Simulation summary

With DFT (LDA), we obtain for ordered NaCl$_{0.5}$I$_{0.5}$ (R$\bar{3}$m) a volumetric mass density of 3.408 g/cc, an average nearest-neighbour interatomic distance of 2.880 Å, a lattice constant a of 4.159 Å, a cell length c of 20.33 Å and an average nearest-neighbor distance at the 6-coordinate Na site of 2.945 Å.
With PET-MAD-S 1.6 (machine-learned potential), we obtain for WTiC (R3m) a Voigt–Reuss–Hill shear modulus of 71.86 GPa, a Hill-averaged Young's modulus of 195.3 GPa, a stiffness matrix element C11 of 404.3 GPa, a stiffness matrix element C12 of 120.6 GPa, a stiffness matrix element C13 of 153.3 GPa and a stiffness matrix element C33 of 411.3 GPa.
With DFT-PBE, we obtain for Ba$_3$SrNb$_2$O$_9$ (P$\bar{3}$m1) (+3% biaxial strain in the (0001) plane) an electron band mass of 0.83 m0.
With DFT-r2SCAN, we obtain for Sc$_6$AlN$_7$ (R$\bar{3}$m) a calculated min. direct gap of 1.537 eV.